(110)-oriented silicon in which every top surface atom carries one H atom, etch step (*Si)(*SiH)2Si(CH3) + H2O(g) → (*Si)(*SiH)Si(CH3)(OH) + *SiH2 (H2O breaking the Si-Si chain bond), simulation cell of 1.25 nm² by HSE06-D3(BJ)//r2SCAN+rVV10 with a CCSD(T) cluster correction (remark: not checked against measurements) -> adsorption energy of the pre-reaction complex (negative if exothermic) -0.15 eV, reaction energy from separated reactants to product 0.71 eV
hydroxylated monoclinic HfO<sub>2</sub> (001) with a bridging OH density of 7.6 nm⁻², reaction O-AlMe2* + H2O → O-AlMe(OH)* + CH4 (co-reactant's ligand exchange; following O-H* + AlMe3 → O-AlMe2* + CH4; the grafted Al is bonded to two O and one OH of the surface), in-plane supercell area of 1.06 nm² by HSE06-D3(BJ)//r2SCAN+rVV10 (remark: not checked against measurements) -> energy of adsorption of the unreacted species (exothermic taken as negative) -1.00 eV, overall reaction energy ΔE (isolated reactants → isolated products) -1.46 eV, E(separated products) − E(separated reactants) at the best site found -2.41 eV, ΔE (separated reactants → adsorbed products, before desorption) -1.73 eV, desorption energy of the gaseous byproduct 0.27 eV
Si<sub>0.5</sub>Ge<sub>0.5</sub>(100)-2×1 capped with one Cl per dimer atom, etch step (*GeCl)(*Si)2SiCl + H(g) → Si-H-Si, with the radical bridging the two atoms whose bond has parted (H• breaking the Si-Si back bond), before the step the site Si has bonds of 2.05 (to Cl), 2.35 and 2.36 (to Si) and 2.47 Å (to Ge), 1.22 nm² slab cell by rev-vdW-DF2//r2SCAN+rVV10 (remark: not checked against measurements; one random arrangement of the alloy) -> adsorption energy of the unreacted molecule (negative = exothermic) -0.06 eV
clean Ge(111)-(2×2) adatom reconstruction, reaction In(CH3)3(g) → In(CH3)2* + CH3* (dissociative adsorption; In(CH3)2 goes to the Ge rest atom and CH3 to the Ge adatom) at an adatom and the nearest rest atom (bare Ge and bare Ge), A = 1.66 nm² per surface cell by RPBE//r2SCAN+rVV10 (remark: not checked against measurements) -> precursor-state adsorption energy before reaction (negative = bound) 0.01 eV, reaction energy relative to the separated reactants -0.73 eV
HfF<sub>4</sub> in amorphous form, ligand transfer F* + HBr → Br* + HF, which hands Br to a top Hf atom (originally bonded to 6 F), surface area of 1.39 nm² per cell by RPBE//r2SCAN+rVV10 (remark: not checked against measurements; one site of one small amorphous model) -> adsorption energy of the unreacted molecule (negative = exothermic) 0.16 eV, overall reaction energy, separated reactants to separated products 0.38 eV, reaction energy before product desorption, relative to the separated reactants 0.53 eV, desorption energy of the product molecule -0.15 eV
clean anatase TiO<sub>2</sub>(101), reaction NH3 → NH2* + H* (dissociative adsorption), in-plane supercell area of 1.16 nm² by rev-vdW-DF2//r2SCAN+rVV10 (remark: not checked against measurements) -> energy of adsorption of the unreacted species (exothermic taken as negative) -1.17 eV, reaction energy relative to the separated reactants 0.04 eV, ΔE<sub>rxn</sub> relative to the separated reactants, best site found -0.03 eV
bare surface of noncrystalline Al<sub>2</sub>O<sub>3</sub>, etch step NF3(g) → 2 F (each on 1 Al) + NF (on 2 Al and 2 O), with the surface's Al-O formed, and Al-O parted (NF3 breaking its N-F bond), simulation cell of 1.11 nm² by rev-vdW-DF2//r2SCAN+rVV10 (remark: not checked against measurements; one patch of a glass that a learned potential made) -> adsorption energy of the pre-reaction complex (negative if exothermic) -0.37 eV, reaction energy from separated reactants to product -3.96 eV
alpha-cristobalite SiO<sub>2</sub> (101) surface, single silanol coverage 4.9 /nm², reaction O-AlH2(NEtMe2)* + O3 → O-AlH(NEtMe2)(OOOH)* (oxidant's insertion; following O-H* + AlH3(NEtMe2) → O-AlH2(NEtMe2)* + H2; the grafted Al is bonded to one O of the surface), A = 1.63 nm² per surface cell by HSE06-D3(BJ)//r2SCAN+rVV10 (remark: not checked against measurements) -> precursor-state adsorption energy before reaction (negative = bound) -0.26 eV, reaction energy relative to the separated reactants -4.16 eV, ΔE<sub>rxn</sub> from the separated reactants to the product, at the most favourable site found -4.34 eV
GaF<sub>3</sub>(01-12) at its fivefold site, ligand transfer F* + BCl3 → Cl* + BFCl2, which hands Cl to a top Ga atom (originally bonded to 5 F; already with 2 Cl in place of as many F), surface area of 2.01 nm² per cell by r2SCAN+rVV10 (remark: not checked against measurements) -> adsorption energy of the unreacted molecule (negative = exothermic) -1.23 eV
clean GaP(001)-2×4 with mixed dimers, reaction PH2C(CH3)3(g) → PHC(CH3)3* + H* (dissociative adsorption; PHC(CH3)3 goes to the Ga atom and H to the P atom) at the two atoms of one dimer (bare Ga and bare P), 2.36 nm² cell by r2SCAN+rVV10 (remark: not checked against measurements) -> energy of adsorption of the unreacted species (exothermic taken as negative) -1.13 eV, reaction energy relative to the separated reactants -1.05 eV
alpha-AlF<sub>3</sub> (01-12), 6-fold coordinated site, ligand transfer F* + HCOOH → HCOO* + HF, which hands HCOO to a top Al atom (originally bonded to 6 F), surface area of 1.92 nm² per cell by RPBE//r2SCAN+rVV10 (remark: not checked against measurements) -> adsorption energy of the unreacted molecule (negative = exothermic) -1.16 eV, overall reaction energy, separated reactants to separated products -0.48 eV
AlSb(110) surface without adsorbates, reaction AsH2C(CH3)3(g) → AsHC(CH3)3* + H* (dissociative adsorption; AsHC(CH3)3 goes to the Al atom and H to the Sb atom) at two bonded surface atoms (bare Al and bare Sb), A = 1.61 nm² per surface cell by HSE06-D3(BJ)//r2SCAN+rVV10 (remark: not checked against measurements) -> precursor-state adsorption energy before reaction (negative = bound) -1.42 eV, reaction energy relative to the separated reactants -0.83 eV
AlN(10-10), otherwise clean, reaction N2H4(g) + H* → N2H3* + H2(g) (exchange with a surface group; the molecule's H atom bonds to the surface group's H atom, and the rest of the molecule stays on the surface) at a surface Al atom, in-plane supercell area of 1.23 nm² by r2SCAN+rVV10 (remark: not checked against measurements) -> energy of adsorption of the unreacted species (exothermic taken as negative) -2.83 eV, overall reaction energy ΔE (isolated reactants → isolated products) -0.95 eV, ΔE (separated reactants → adsorbed products, before desorption) -1.24 eV, desorption energy of the gaseous byproduct 0.29 eV
bare tetragonal SrTiO3(001), SrO-ended, etch step CH3F(g) → CH3 (on 1 O) + F (on 2 Sr), with the surface's Ti-O parted (CH3F breaking its C-F bond), 1.21 nm² cell by rev-vdW-DF2//r2SCAN+rVV10 (remark: not checked against measurements) -> adsorption energy of the unreacted molecule (negative = exothermic) -0.37 eV, reaction energy from the separated reactants to the product -1.61 eV
a-Si<sub>3</sub>N<sub>4</sub> with 4.3 NH<sub>2</sub>/nm² and 4.3 NH/nm², etch step (*N)3SiF + HF(g) → (*N)2SiF2 + *NH (HF breaking the Si-N back bond, with a neighbouring group of the surface as the proton's relay), 1.16 nm² slab cell, reaction at the Si with starting bonds of 1.60 Å to F and 1.73, 1.76 and 1.78 Å to N, of which the 1.78 Å one is cleaved by HSE06-D3(BJ)//r2SCAN+rVV10 (remark: not checked against measurements; one patch of a glass that a learned potential made; one site of one small amorphous model; the surface is metastable, as it has a lower form) -> adsorption energy of the pre-reaction complex (negative if exothermic) -0.78 eV
bare SnO<sub>2</sub>(110) (rutile), reaction Hf(NMe2)4 → Hf(NMe2)3* + NMe2* (dissociative adsorption), A = 1.29 nm² per surface cell by RPBE//r2SCAN+rVV10 (remark: not checked against measurements; an electron probably moves on adsorption; charge probably enters the slab's conduction band, so it's sensitive to the k-mesh and method; sensitive to the slab's thickness; the surface has already gained unpaired spins) -> precursor-state adsorption energy before reaction (negative = bound) -0.70 eV
bare wurtzite ZnO(10-10), reaction SiH2Cl2 → SiH2Cl* + Cl* (dissociative adsorption), in-plane supercell area of 1.34 nm² by r2SCAN+rVV10 (remark: not checked against measurements; includes a rearrangement of the surface) -> energy of adsorption of the unreacted species (exothermic taken as negative) -2.72 eV
MgCl2(10-14), ligand transfer Cl* + Hacnac → acnac* + HCl (acnac = 4-iminopent-2-en-2-olate), which hands acnac to a top Mg atom (originally bonded to 5 Cl), 1.56 nm² cell by ωB97M-V//r2SCAN+rVV10 (remark: not checked against measurements) -> adsorption energy of the unreacted molecule (negative = exothermic) -1.62 eV, reaction energy before product desorption, relative to the separated reactants 0.05 eV, energy change of reaction at infinite separation of reactants and products, using the lowest-energy form of the surface found -0.02 eV
pristine bixbyite Sc<sub>2</sub>O<sub>3</sub>(111) surface, ligand transfer O* + Hacac → O-H* + acac*, which hands acac to a top Sc atom (originally bonded to 5 O), surface area of 1.67 nm² per cell by HSE06-D3(BJ)//r2SCAN+rVV10 (remark: not checked against measurements) -> adsorption energy of the unreacted molecule (negative = exothermic) -1.63 eV, reaction energy from the separated reactants to the product -2.35 eV, E<sub>product</sub> − E<sub>reactants</sub>, with the surface in its lowest-energy form found -2.51 eV
hydroxylated β-Ga<sub>2</sub>O<sub>3</sub>(010) surface (5.8 terminal OH nm⁻², 5.8 bridging OH nm⁻²), reaction O-SnI3* + H2O → O-SnI2(OH)* + HI (co-reactant's ligand exchange; following O-H* + SnI4 → O-SnI3* + HI; the grafted Sn is bonded to one O and two OH of the surface), A = 1.37 nm² per surface cell by HSE06-D3(BJ)//r2SCAN+rVV10 (remark: not checked against measurements) -> precursor-state adsorption energy before reaction (negative = bound) -0.83 eV, reaction energy ΔE, separated reactants → separated products 0.89 eV, energy of the separated products relative to the separated reactants, at the best site found 0.71 eV
(100) surface of LiF, ligand transfer F* + AlCl3 → Cl* + AlFCl2, which hands Cl to a top Li atom (originally bonded to 5 F), surface area of 1.18 nm² per cell by HSE06-D3(BJ)//r2SCAN+rVV10 (remark: not checked against measurements) -> adsorption energy of the unreacted molecule (negative = exothermic) -2.12 eV, overall reaction energy, separated reactants to separated products -0.06 eV, reaction energy before product desorption, relative to the separated reactants -2.06 eV, desorption energy of the product molecule 2.00 eV
otherwise H-covered 3C-SiC(001)-2×1, reaction H(g) + SiH2Cl* → SiH2* + HCl(g) (abstraction by a radical) at a surface Si atom, a neighbouring Si bears H, 1.52 nm² cell by RPBE//r2SCAN+rVV10 (remark: not checked against measurements) -> precursor-state adsorption energy before reaction (negative = bound) 0.10 eV, reaction energy ΔE, separated reactants → separated products -0.20 eV, reaction energy ΔE, separated reactants → adsorbed products (before desorption) -0.13 eV, desorption energy E<sub>des</sub> (gaseous product) -0.08 eV